DFT results

When C incorporated on the N sublattice (site 3 of 4) in Zr4Ti2NbN7 (R-3m) (14.3% C doping) is calculated with HSE06 hybrid DFT, the density of electronic states g(E) within roughly 0.4 eV on either side of the Fermi level is 0.286 states/eV per atom.

When Ti9Zn3CN2 (P-3m1) is calculated with HSE06 hybrid DFT, the density of electronic states g(E) within roughly 0.4 eV on either side of the Fermi level is 0.457 states/eV per atom.

We ran HSE06 hybrid DFT on Pb incorporated on the Al sublattice (next to 8 Al and 6 Mo) in Mo4Al3 (I4/mmm) (on 1 of 15 sublattice sites) and found that its density of electronic states g(E) within roughly 0.4 eV on either side of the Fermi level is 0.349 states/eV per atom.

When Ni incorporated on the Nb sublattice in A15 Nb3Si (on 1 of 24 sublattice sites) is calculated with DFT-LDA, the density of electronic states g(E) within roughly 0.4 eV on either side of the Fermi level is 0.916 states/eV per atom.

When In2GaAsSb2 (F222) is calculated with DFT (PBEsol), the density of electronic states g(E) within roughly 0.4 eV on either side of the Fermi level is 0.428 states/eV per atom.

When Sc12FeRu17Sn6 (P-31m) is calculated with HSE06 hybrid DFT, the density of electronic states g(E) within roughly 0.4 eV on either side of the Fermi level is 0.404 states/eV per atom, the spin polarization around the Fermi energy is -1.89 % and the maximum atom-resolved spin moment is 3.166 Bohr magnetons.

We ran r²SCAN+rVV10 on a neutral C interstitial in TiCuAl6 (Cmmm) (32-atom cell) and found that its density of electronic states g(E) within roughly 0.4 eV on either side of the Fermi level is 0.377 states/eV per atom.

When Ca3ZnIn4N4 (I4mm) is calculated with GAM (remark: doubtful), the density of electronic states g(E) within roughly 0.4 eV on either side of the Fermi level is 0.175 states/eV per atom.

We ran mTASK on IrB3 (P6_3/mmc) and found that its density of electronic states g(E) within roughly 0.4 eV on either side of the Fermi level is 0.347 states/eV per atom.

When a neutral vacancy on the Zn sublattice in RhNiZn2 (Fm-3m) (32-atom host supercell) is calculated with r2SCAN meta-GGA, the density of electronic states g(E) within roughly 0.4 eV on either side of the Fermi level is 0.516 states/eV per atom.

When a neutral Mo-on-Zr antisite defect (site 2 of 4) in HfZr4MoN6 (Pm) (24-atom host supercell) is calculated with HSE06 hybrid DFT, the density of electronic states g(E) within roughly 0.4 eV on either side of the Fermi level is 0.347 states/eV per atom.

When a neutral O interstitial in BaZnGa2Al (I-4m2) (25-atom cell) is calculated with DFT (PBEsol), the density of electronic states g(E) within roughly 0.4 eV on either side of the Fermi level is 0.342 states/eV per atom.